{"compound": "initially clean Al(110) after adsorption of 17.8 S atoms per nm²", "system": "reaction H2S(g) → S(surface) + H2(g), 0.90 nm^2 surface supercell", "method": "r2SCAN+rVV10", "remark": "this method missed its lab check; a rebuilt layer, which a real surface needn't reach", "average ΔE of reaction over the coverage range from zero to the present coverage [eV]": -1.83}
{"compound": "originally adsorbate-free amorphous HfO₂ following an uptake of 5.0 HCl per nm²", "system": "reaction HCl(g) → HCl(surface, split or whole), 1.20 nm^2 surface supercell", "method": "r2SCAN+rVV10", "remark": "not checked against measurements; a rebuilt layer, which a real surface needn't reach; one patch of a glass that a learned potential made", "average ΔE of reaction over the coverage range from zero to the present coverage [eV]": -1.73, "mean ΔE_rxn from 2.5 nm⁻² up to this coverage [eV]": -1.37}